Calculated properties

hybrid DFT (HSE06) gives an N vacancy with added O near the interface of Si₃N₄ on the polar faces of GaN (1.4 Å into the GaN from interface 1, the Ga face, (0001), of GaN against Si3N4) (remark: one site in one model) a total spin magnetization in charge state -1 of 0.00 Bohr magnetons, a shortest bond distance from the O atom, to a neighbouring Ga, charge state -1 of 1.860 Å and an IAO partial charge on O (charge state -1) of -0.75 e.